First-principles data

Ga16WTe8Se31 (space group Cm), (010) surface by DFT-r2SCAN => VBM depth below vacuum 5.86 eV
BaEr2Se4(100) slab (space group Pnma) by r2SCAN+rVV10 (remark: 4f levels left out) => VBM depth below vacuum 4.64 eV
Mg2CdTeSe2(11-20) slab (space group P3m1) by r2SCAN+rVV10 => VBM depth below vacuum 5.68 eV
PbB4O7(010) slab (space group Pmn21) by DFT-r2SCAN => VBM depth below vacuum 6.88 eV
Cu2GaAlO4 (space group P2/m), (11-1) surface by DFT-r2SCAN => VBM depth below vacuum 4.81 eV
PbSb2Te4(0001) slab (space group R-3m) by r2SCAN+rVV10 => VBM depth below vacuum 5.28 eV
LiTa3O8(110) slab (space group C2/c) by DFT-r2SCAN => VBM depth below vacuum 8.95 eV
Ga4GeSb2S(102) slab (space group I-42m) by r2SCAN+rVV10 => VBM depth below vacuum 4.99 eV
Ca2CeO4 (space group Pbam), (010) surface by DFT-r2SCAN => VBM depth below vacuum 4.76 eV
RbAu3Se2(0001) slab (space group P-3m1) by DFT-r2SCAN => VBM depth below vacuum 4.11 eV
Mg26HgSe27(100) slab (space group Fm-3m) by DFT-r2SCAN => VBM depth below vacuum 5.36 eV
Hg2SnS2Br2 (space group P21/c), (10-2) surface by r2SCAN+rVV10 => VBM depth below vacuum 5.63 eV